Calculated properties

1. model Cu native oxide (Cu₂O(100), [μ-OH] = 5.6 nm⁻²) vs. a-SiO₂ ([OH] = 4.1 nm⁻²), initial uptake of Mo(CO)6 with no inhibitor, precursor supplied at 10 Pa: transition-state theory on optB88-vdW//r2SCAN+rVV10 (no better than guessing on published processes) (remark: r2SCAN+rVV10 missed its lab check on sticking probabilities; first steps on ideal surfaces, not a film's selectivity; one patch of a glass that a learned potential made; the slab has a lower form; this approach missed its lab check on selectivity) lg of the uptake rate on surface-oxidised Cu relative to that on SiO₂, at 150 °C -4.1, lg of the uptake rate on surface-oxidised Cu relative to that on SiO₂, at 250 °C -3.4, lg of the uptake rate on surface-oxidised Cu relative to that on SiO₂, at 350 °C -2.9